| Formula | Symmetry | Theory | Remark | Relative energy vs. P4/nmm ordering [meV atom⁻¹] |
|---|---|---|---|---|
| Nb2CN | #123 | GGA-PBE | - | -0.682 |
| ordered AgI0.5Br0.5 | #74 | PET-OMAD-S (machine-learned potential) | - | -1.582 |
| ordered Sn0.5Ge0.5O | #99 | MACE-MPA-0 (machine-learned potential) | doubtful: it includes the strain energy of another functional's geometry | 7.473 |
| PdAu | #44 | WC | doubtful: it includes the strain energy of another functional's geometry | -24.87 |